- K2Cd(SeCN)4·2H2O (space group C2/c): r2SCAN+rVV10 cV(298 K) 0.579 J/(g K)
- CuAl2AsSe2 (space group I-4m2): r2SCAN cV(298 K) 0.387 J/(g K)
- Al3O3N (space group R-3m): r2SCAN cV(298 K) 0.770 J/(g K)
- α-BaCaAlF7: r2SCAN cV(298 K) 0.613 J/(g K)
- Tl6SCl4 (space group P4/mnc): r2SCAN+rVV10 cV(298 K) 0.192 J/(g K)
- Zn5Te4Se (space group P3m1): r2SCAN+rVV10 cV(298 K) 0.261 J/(g K)
- ordered Ga0.25Al0.75P (space group P-43m): r2SCAN cV(298 K) 0.604 J/(g K)
- Fr4Br3Cl (space group Pm-3m): r2SCAN+rVV10 cV(298 K) 0.170 J/(g K)
- MgMnSe2 (space group R3m): r2SCAN+rVV10 cV(298 K) 0.392 J/(g K)
- chalcopyrite CuBSe2: r2SCAN cV(298 K) 0.366 J/(g K)
- CsHSeO4 (space group P21/c): r2SCAN cV(298 K) 0.429 J/(g K)
- TlSrPS4 (space group Pnma): r2SCAN+rVV10 cV(298 K) 0.343 J/(g K)